DFT results

Task: estimate the ωB97M-V/SMD//B3LYP-D4 result for the second transition state in the aqueous cleavage of the Si-Sb bond of SiF3-SbH2 (a cluster model of antimony-doped silicon) by HF (3 further explicit waters, etchant at 1 mol/L, associative path; at this point: Si-O forms).
Answer: Si-Sb Wiberg bond order (bond to the leaving group) 0.89, intrinsic atomic orbital charge on the central Si 1.66 e, intrinsic atomic orbital charge on the leaving Sb 0.07 e and Si-O Wiberg bond order (forming bond) 0.10